an isolated pair of neutral Sb and Os atoms, lowest electronic state found, relative to the separate atoms by scalar-relativistic MP2 (remark: not checked against measurements; lacks spin-orbit coupling, which matters here) -> interaction energy ΔE$_{int}$ at 1.1 Å 194.4 eV, interaction energy ΔE$_{int}$ at 1.2 Å 125.3 eV, interaction energy ΔE$_{int}$ at 1.3 Å 80.80 eV, interaction energy ΔE$_{int}$ at 1.4 Å 51.25 eV, interaction energy ΔE$_{int}$ at 1.5 Å 32.16 eV, interaction energy ΔE$_{int}$ at 1.6 Å 19.45 eV
neutral Si atom interacting with a second neutral Si atom in vacuum, lowest-energy electronic solution found, vs. two non-interacting atoms by scalar-relativistic LDA (remark: not checked against measurements) -> interaction energy ΔE$_{int}$ at 1.5 Å 3.276 eV, interaction energy ΔE$_{int}$ at 1.6 Å 0.430 eV, interaction energy ΔE$_{int}$ at 1.8 Å -2.503 eV, interaction energy ΔE$_{int}$ at 2 Å -3.824 eV
an isolated pair of neutral Cr and Lu atoms, lowest electronic state found, relative to the separate atoms by scalar-relativistic LDA (remark: not checked against measurements) -> interaction energy ΔE$_{int}$ at 0.3 Å 9439.6 eV, interaction energy ΔE$_{int}$ at 0.35 Å 6268.8 eV, interaction energy ΔE$_{int}$ at 0.4 Å 4247.3 eV, interaction energy ΔE$_{int}$ at 0.45 Å 2938.7 eV, interaction energy ΔE$_{int}$ at 0.5 Å 2086.5 eV, interaction energy ΔE$_{int}$ at 0.6 Å 1120.2 eV
silicon–palladium neutral-atom pair in isolation, lowest-energy electronic solution found, vs. two non-interacting atoms by scalar-relativistic PBE0 (remark: not checked against measurements) -> interaction energy ΔE$_{int}$ at 0.2 Å 11490.0 eV, interaction energy ΔE$_{int}$ at 0.25 Å 7046.7 eV, interaction energy ΔE$_{int}$ at 0.3 Å 4645.3 eV, interaction energy ΔE$_{int}$ at 0.35 Å 3238.0 eV, interaction energy ΔE$_{int}$ at 0.4 Å 2294.9 eV, interaction energy ΔE$_{int}$ at 0.45 Å 1641.5 eV
neon–chlorine neutral-atom pair in isolation, lowest-energy electronic solution found, vs. two non-interacting atoms by scalar-relativistic MP2 (remark: not checked against measurements) -> interaction energy ΔE$_{int}$ at 0.125 Å 8773.7 eV, interaction energy ΔE$_{int}$ at 0.15 Å 6470.7 eV, interaction energy ΔE$_{int}$ at 0.2 Å 3814.2 eV, interaction energy ΔE$_{int}$ at 0.25 Å 2399.2 eV, interaction energy ΔE$_{int}$ at 0.3 Å 1594.7 eV, interaction energy ΔE$_{int}$ at 0.4 Å 819.7 eV
sodium–tantalum neutral-atom pair in isolation, lowest-energy electronic solution found, vs. two non-interacting atoms by scalar-relativistic Hartree-Fock (remark: not checked against measurements; lacks spin-orbit coupling, which matters here) -> interaction energy ΔE$_{int}$ at 2.6 Å 0.481 eV
neutral Cd atom interacting with a second neutral Cd atom in vacuum, lowest-energy electronic solution found, vs. two non-interacting atoms by scalar-relativistic PBE0 (remark: not checked against measurements) -> interaction energy ΔE$_{int}$ at 2.4 Å 0.988 eV, interaction energy ΔE$_{int}$ at 2.6 Å 0.430 eV, interaction energy ΔE$_{int}$ at 2.8 Å 0.161 eV, interaction energy ΔE$_{int}$ at 3 Å 0.033 eV
magnesium–gallium neutral-atom pair in isolation, lowest-energy electronic solution found, vs. two non-interacting atoms by scalar-relativistic MP2 (remark: not checked against measurements) -> interaction energy ΔE$_{int}$ at 0.2 Å 7114.7 eV, interaction energy ΔE$_{int}$ at 0.25 Å 4520.9 eV, interaction energy ΔE$_{int}$ at 0.3 Å 2957.6 eV, interaction energy ΔE$_{int}$ at 0.35 Å 2005.2 eV, interaction energy ΔE$_{int}$ at 0.4 Å 1401.3 eV, interaction energy ΔE$_{int}$ at 0.45 Å 1006.6 eV
an isolated pair of neutral O and Hf atoms, lowest electronic state found, relative to the separate atoms by scalar-relativistic r2SCAN (remark: not checked against measurements) -> interaction energy ΔE$_{int}$ at 0.5 Å 842.9 eV, interaction energy ΔE$_{int}$ at 0.6 Å 459.2 eV, interaction energy ΔE$_{int}$ at 0.7 Å 253.5 eV
an isolated pair of neutral Cl and Xe atoms, lowest electronic state found, relative to the separate atoms by scalar-relativistic CCSD(T) (remark: not checked against measurements) -> interaction energy ΔE$_{int}$ at 0.9 Å 256.7 eV, interaction energy ΔE$_{int}$ at 1 Å 177.2 eV, interaction energy ΔE$_{int}$ at 1.1 Å 123.4 eV, interaction energy ΔE$_{int}$ at 1.2 Å 85.25 eV, interaction energy ΔE$_{int}$ at 1.3 Å 58.19 eV, interaction energy ΔE$_{int}$ at 1.4 Å 39.71 eV
phosphorus–lead neutral-atom pair in isolation, lowest-energy electronic solution found, vs. two non-interacting atoms by scalar-relativistic LDA (remark: not checked against measurements) -> interaction energy ΔE$_{int}$ at 0.3 Å 7277.4 eV, interaction energy ΔE$_{int}$ at 0.35 Å 4916.6 eV, interaction energy ΔE$_{int}$ at 0.4 Å 3430.5 eV, interaction energy ΔE$_{int}$ at 0.45 Å 2446.4 eV, interaction energy ΔE$_{int}$ at 0.5 Å 1783.2 eV, interaction energy ΔE$_{int}$ at 0.6 Å 1010.6 eV
neutral Na atom interacting with a second neutral Na atom in vacuum, lowest-energy electronic solution found, vs. two non-interacting atoms by scalar-relativistic PBE0 (remark: not checked against measurements) -> interaction energy ΔE$_{int}$ at 0.8 Å 92.05 eV, interaction energy ΔE$_{int}$ at 0.9 Å 56.11 eV, interaction energy ΔE$_{int}$ at 1 Å 34.23 eV, interaction energy ΔE$_{int}$ at 1.1 Å 21.21 eV, interaction energy ΔE$_{int}$ at 1.2 Å 13.42 eV, interaction energy ΔE$_{int}$ at 1.3 Å 8.711 eV
boron–tungsten neutral-atom pair in isolation, lowest-energy electronic solution found, vs. two non-interacting atoms by scalar-relativistic PBE0 (remark: not checked against measurements) -> interaction energy ΔE$_{int}$ at 0.45 Å 791.4 eV, interaction energy ΔE$_{int}$ at 0.5 Å 576.4 eV, interaction energy ΔE$_{int}$ at 0.6 Å 323.1 eV
an isolated pair of neutral Ir and Pb atoms, lowest electronic state found, relative to the separate atoms by scalar-relativistic LDA (remark: not checked against measurements; lacks spin-orbit coupling, which matters here) -> interaction energy ΔE$_{int}$ at 1.2 Å 150.6 eV, interaction energy ΔE$_{int}$ at 1.3 Å 96.51 eV, interaction energy ΔE$_{int}$ at 1.4 Å 61.32 eV, interaction energy ΔE$_{int}$ at 1.5 Å 37.71 eV, interaction energy ΔE$_{int}$ at 1.6 Å 22.29 eV, interaction energy ΔE$_{int}$ at 1.8 Å 5.710 eV
chlorine–ruthenium neutral-atom pair in isolation, lowest-energy electronic solution found, vs. two non-interacting atoms by scalar-relativistic CCSD(T) (remark: not checked against measurements) -> interaction energy ΔE$_{int}$ at 0.35 Å 3711.1 eV, interaction energy ΔE$_{int}$ at 0.4 Å 2588.2 eV, interaction energy ΔE$_{int}$ at 0.45 Å 1847.9 eV, interaction energy ΔE$_{int}$ at 0.5 Å 1358.0 eV, interaction energy ΔE$_{int}$ at 0.6 Å 781.0 eV, interaction energy ΔE$_{int}$ at 0.7 Å 474.7 eV
tin–lead neutral-atom pair in isolation, lowest-energy electronic solution found, vs. two non-interacting atoms by scalar-relativistic Hartree-Fock (remark: not checked against measurements; lacks spin-orbit coupling, which matters here) -> interaction energy ΔE$_{int}$ at 1.2 Å 150.3 eV, interaction energy ΔE$_{int}$ at 1.3 Å 97.60 eV, interaction energy ΔE$_{int}$ at 1.4 Å 64.04 eV, interaction energy ΔE$_{int}$ at 1.5 Å 42.40 eV, interaction energy ΔE$_{int}$ at 1.6 Å 28.28 eV, interaction energy ΔE$_{int}$ at 1.8 Å 12.74 eV
chlorine–potassium neutral-atom pair in isolation, lowest-energy electronic solution found, vs. two non-interacting atoms by scalar-relativistic PBE0 (remark: not checked against measurements) -> interaction energy ΔE$_{int}$ at 0.45 Å 1018.2 eV, interaction energy ΔE$_{int}$ at 0.5 Å 769.1 eV, interaction energy ΔE$_{int}$ at 0.6 Å 472.0 eV, interaction energy ΔE$_{int}$ at 0.7 Å 311.9 eV, interaction energy ΔE$_{int}$ at 0.8 Å 207.0 eV, interaction energy ΔE$_{int}$ at 0.9 Å 134.3 eV
an isolated pair of neutral Mn and Zr atoms, lowest electronic state found, relative to the separate atoms by scalar-relativistic MP2 (remark: not checked against measurements; far from CCSD(T), as second order isn't enough) -> interaction energy ΔE$_{int}$ at 1.2 Å 26.69 eV
an isolated pair of neutral B and Rh atoms, lowest electronic state found, relative to the separate atoms by scalar-relativistic r2SCAN (remark: not checked against measurements) -> interaction energy ΔE$_{int}$ at 0.9 Å 49.11 eV, interaction energy ΔE$_{int}$ at 1 Å 25.55 eV, interaction energy ΔE$_{int}$ at 1.1 Å 11.94 eV, interaction energy ΔE$_{int}$ at 1.2 Å 4.016 eV, interaction energy ΔE$_{int}$ at 1.3 Å -0.611 eV, interaction energy ΔE$_{int}$ at 1.4 Å -3.250 eV
magnesium–scandium neutral-atom pair in isolation, lowest-energy electronic solution found, vs. two non-interacting atoms by scalar-relativistic ωB97M-V (remark: not checked against measurements) -> interaction energy ΔE$_{int}$ at 0.15 Å 9025.4 eV, interaction energy ΔE$_{int}$ at 0.2 Å 5182.8 eV, interaction energy ΔE$_{int}$ at 0.25 Å 3250.5 eV, interaction energy ΔE$_{int}$ at 0.3 Å 2201.1 eV, interaction energy ΔE$_{int}$ at 0.35 Å 1580.2 eV, interaction energy ΔE$_{int}$ at 0.4 Å 1134.5 eV
an isolated pair of neutral Na and Hg atoms, lowest electronic state found, relative to the separate atoms by scalar-relativistic PBE0 (remark: not checked against measurements) -> interaction energy ΔE$_{int}$ at 2 Å 2.668 eV, interaction energy ΔE$_{int}$ at 2.2 Å 1.296 eV, interaction energy ΔE$_{int}$ at 2.4 Å 0.580 eV, interaction energy ΔE$_{int}$ at 2.6 Å 0.209 eV, interaction energy ΔE$_{int}$ at 2.8 Å 0.025 eV, interaction energy ΔE$_{int}$ at 3 Å -0.060 eV
aluminum–copper neutral-atom pair in isolation, lowest-energy electronic solution found, vs. two non-interacting atoms by scalar-relativistic LDA (remark: not checked against measurements) -> interaction energy ΔE$_{int}$ at 1.1 Å 32.30 eV, interaction energy ΔE$_{int}$ at 1.2 Å 20.10 eV, interaction energy ΔE$_{int}$ at 1.3 Å 12.37 eV, interaction energy ΔE$_{int}$ at 1.4 Å 7.149 eV, interaction energy ΔE$_{int}$ at 1.5 Å 3.618 eV, interaction energy ΔE$_{int}$ at 1.6 Å 1.199 eV
oxygen–iridium neutral-atom pair in isolation, lowest-energy electronic solution found, vs. two non-interacting atoms by scalar-relativistic PBE0 (remark: not checked against measurements) -> interaction energy ΔE$_{int}$ at 0.2 Å 9604.0 eV, interaction energy ΔE$_{int}$ at 0.25 Å 5914.0 eV, interaction energy ΔE$_{int}$ at 0.3 Å 3831.3 eV, interaction energy ΔE$_{int}$ at 0.35 Å 2554.5 eV, interaction energy ΔE$_{int}$ at 0.4 Å 1764.4 eV, interaction energy ΔE$_{int}$ at 0.45 Å 1257.0 eV
sulfur–zirconium neutral-atom pair in isolation, lowest-energy electronic solution found, vs. two non-interacting atoms by scalar-relativistic Hartree-Fock (remark: not checked against measurements) -> interaction energy ΔE$_{int}$ at 0.2 Å 11618.6 eV, interaction energy ΔE$_{int}$ at 0.25 Å 7111.9 eV, interaction energy ΔE$_{int}$ at 0.3 Å 4650.8 eV, interaction energy ΔE$_{int}$ at 0.35 Å 3226.6 eV, interaction energy ΔE$_{int}$ at 0.4 Å 2332.4 eV, interaction energy ΔE$_{int}$ at 0.45 Å 1676.2 eV
calcium–nickel neutral-atom pair in isolation, lowest-energy electronic solution found, vs. two non-interacting atoms by scalar-relativistic MP2 (remark: not checked against measurements) -> interaction energy ΔE$_{int}$ at 0.5 Å 1049.5 eV, interaction energy ΔE$_{int}$ at 0.6 Å 545.6 eV, interaction energy ΔE$_{int}$ at 0.7 Å 294.5 eV, interaction energy ΔE$_{int}$ at 0.8 Å 168.3 eV, interaction energy ΔE$_{int}$ at 0.9 Å 100.4 eV, interaction energy ΔE$_{int}$ at 1 Å 60.59 eV
hydrogen–titanium neutral-atom pair in isolation, lowest-energy electronic solution found, vs. two non-interacting atoms by scalar-relativistic r2SCAN (remark: not checked against measurements) -> interaction energy ΔE$_{int}$ at 0.05 Å 4496.1 eV, interaction energy ΔE$_{int}$ at 0.07 Å 2868.5 eV, interaction energy ΔE$_{int}$ at 0.1 Å 1711.4 eV, interaction energy ΔE$_{int}$ at 0.125 Å 1213.0 eV, interaction energy ΔE$_{int}$ at 0.15 Å 906.3 eV, interaction energy ΔE$_{int}$ at 0.2 Å 560.6 eV
an isolated pair of neutral Ca and Se atoms, lowest electronic state found, relative to the separate atoms by scalar-relativistic Hartree-Fock (remark: not checked against measurements) -> interaction energy ΔE$_{int}$ at 0.6 Å 698.1 eV, interaction energy ΔE$_{int}$ at 0.7 Å 430.3 eV, interaction energy ΔE$_{int}$ at 0.8 Å 281.2 eV, interaction energy ΔE$_{int}$ at 0.9 Å 187.9 eV, interaction energy ΔE$_{int}$ at 1 Å 125.7 eV, interaction energy ΔE$_{int}$ at 1.1 Å 83.80 eV
calcium–strontium neutral-atom pair in isolation, lowest-energy electronic solution found, vs. two non-interacting atoms by scalar-relativistic MP2 (remark: not checked against measurements) -> interaction energy ΔE$_{int}$ at 4 Å -0.034 eV
calcium–indium neutral-atom pair in isolation, lowest-energy electronic solution found, vs. two non-interacting atoms by scalar-relativistic CCSD(T) (remark: not checked against measurements) -> interaction energy ΔE$_{int}$ at 0.7 Å 583.1 eV, interaction energy ΔE$_{int}$ at 0.8 Å 354.8 eV, interaction energy ΔE$_{int}$ at 0.9 Å 227.6 eV, interaction energy ΔE$_{int}$ at 1 Å 152.1 eV, interaction energy ΔE$_{int}$ at 1.1 Å 104.2 eV, interaction energy ΔE$_{int}$ at 1.2 Å 72.35 eV
an isolated pair of neutral Ar and Re atoms, lowest electronic state found, relative to the separate atoms by scalar-relativistic ωB97M-V (remark: not checked against measurements; lacks spin-orbit coupling, which matters here) -> interaction energy ΔE$_{int}$ at 1 Å 143.1 eV, interaction energy ΔE$_{int}$ at 1.1 Å 92.99 eV, interaction energy ΔE$_{int}$ at 1.2 Å 61.67 eV, interaction energy ΔE$_{int}$ at 1.3 Å 41.51 eV, interaction energy ΔE$_{int}$ at 1.4 Å 28.11 eV, interaction energy ΔE$_{int}$ at 1.5 Å 19.23 eV
phosphorus–tantalum neutral-atom pair in isolation, lowest-energy electronic solution found, vs. two non-interacting atoms by scalar-relativistic MP2 (remark: not checked against measurements) -> interaction energy ΔE$_{int}$ at 0.45 Å 2137.8 eV, interaction energy ΔE$_{int}$ at 0.5 Å 1536.2 eV, interaction energy ΔE$_{int}$ at 0.6 Å 834.8 eV, interaction energy ΔE$_{int}$ at 0.7 Å 490.1 eV, interaction energy ΔE$_{int}$ at 0.8 Å 303.4 eV
an isolated pair of neutral Cr and Cs atoms, lowest electronic state found, relative to the separate atoms by scalar-relativistic r2SCAN (remark: not checked against measurements) -> interaction energy ΔE$_{int}$ at 0.3 Å 8238.3 eV, interaction energy ΔE$_{int}$ at 0.35 Å 5573.0 eV, interaction energy ΔE$_{int}$ at 0.4 Å 3927.5 eV, interaction energy ΔE$_{int}$ at 0.45 Å 2833.3 eV, interaction energy ΔE$_{int}$ at 0.5 Å 2046.6 eV, interaction energy ΔE$_{int}$ at 0.6 Å 1107.2 eV